Calculated properties

According to optB88-vdW, HfMo<sub>5</sub>Ge<sub>2</sub> (space group P-4m2) has a D(E) averaged from about 0.2 eV below to about 0.2 eV above E<sub>F</sub> of 0.505 states/eV per atom. At the DFT (LDA) level, LiCO<sub>3</sub> (space group R-3c) shows a D(E) averaged from about 0.2 eV below to about 0.2 eV above E<sub>F</sub> of 0.542 states/eV per atom. At the r²SCAN-L level, HfPt<sub>2</sub>Au (space group I4/mmm) (+1% (001) biaxial strain) shows a D(E) averaged from about 0.2 eV below to about 0.2 eV above E<sub>F</sub> of 0.295 states/eV per atom, an average v<sub>F</sub> of 6.727 10⁵ m/s, a strain energy E<sub>s</sub> of 2.445 meV/atom and an average of the two in-plane principal stresses (tension taken as positive) of 2.488 GPa. According to TPSS, VNb2W3 (space group P4/mmm) has a D(E) averaged from about 0.2 eV below to about 0.2 eV above E<sub>F</sub> of 0.726 states/eV per atom. According to DFT-PBEsol, Ga<sub>3</sub>B<sub>2</sub>NAs<sub>4</sub> (space group R3m) (constrained to the Ga<sub>3</sub>B<sub>2</sub>NP<sub>4</sub> lattice) has a D(E) averaged from about 0.2 eV below to about 0.2 eV above E<sub>F</sub> of 0.117 states/eV per atom. At the BLYP level, BaYB2O6 (space group R-3) (remark: doubtful: the average over energy may be far from the value at the Fermi level itself, and can even change the other way) shows a D(E) averaged from about 0.2 eV below to about 0.2 eV above E<sub>F</sub> of 0.904 states/eV per atom. At the HISS level, antiperovskite Sc<sub>3</sub>InN (-1.2% [110] uniaxial strain) shows a D(E) averaged from about 0.2 eV below to about 0.2 eV above E<sub>F</sub> of 0.409 states/eV per atom, a strain energy E<sub>s</sub> of 1.880 meV/atom and a σ (uniaxial, tension positive) of -2.894 GPa. According to GW (G0W0@PBEsol), Mo<sub>2</sub>P<sub>3</sub> (space group P-6m2) has a D(E) averaged from about 0.2 eV below to about 0.2 eV above E<sub>F</sub> of 0.219 states/eV per atom. At the DFT-HSE06 level, HfIr (space group P4/mmm) (on the lattice of NbIr) shows a D(E) averaged from about 0.2 eV below to about 0.2 eV above E<sub>F</sub> of 0.548 states/eV per atom and an average v<sub>F</sub> of 7.962 10⁵ m/s. According to vdW-DF2, MgSc<sub>3</sub>Ru<sub>2</sub> (space group P4/mmm) has a D(E) averaged from about 0.2 eV below to about 0.2 eV above E<sub>F</sub> of 0.686 states/eV per atom. At the rev-vdW-DF2 level, Sn<sub>3</sub>Se<sub>2</sub>Te<sub>4</sub> (space group P-3m1) shows a D(E) averaged from about 0.2 eV below to about 0.2 eV above E<sub>F</sub> of 0.620 states/eV per atom. According to DFT-HSE06, Cu<sub>2</sub>NiPt (space group P4/mmm) (constrained to the Cu<sub>2</sub>NiCo lattice) (remark: doubtful: the average over energy may be far from the value at the Fermi level itself, and can even change the other way) has a D(E) averaged from about 0.2 eV below to about 0.2 eV above E<sub>F</sub> of 0.294 states/eV per atom. According to vdW-DF-C09, Pt3Ni2Cd (space group P4/mmm) has a D(E) averaged from about 0.2 eV below to about 0.2 eV above E<sub>F</sub> of 1.184 states/eV per atom, a spin polarisation in the vicinity of the Fermi level of -35.12 % and a largest atomic spin magnetic moment of 0.580 μ_B. According to rVV10, LaYRuPd (space group F-43m) has a D(E) averaged from about 0.2 eV below to about 0.2 eV above E<sub>F</sub> of 0.583 states/eV per atom and an average v<sub>F</sub> of 3.563 10⁵ m/s. According to r²SCAN+SOC, VHfCN (space group I-4m2) has a D(E) averaged from about 0.2 eV below to about 0.2 eV above E<sub>F</sub> of 0.422 states/eV per atom. At the DFT-HSE06 level, SrCaLi (space group P4/nmm) (remark: doubtful) shows a D(E) averaged from about 0.2 eV below to about 0.2 eV above E<sub>F</sub> of 0.865 states/eV per atom.